orthorhombic Ga3AlO6 in Pna21 / r²SCAN+rVV10 / net magnetization: 0.00 μ_B/atom
tetragonal Ag2ZnSiSe4 in I-4 / r2SCAN / net magnetization: 0.00 μ_B/atom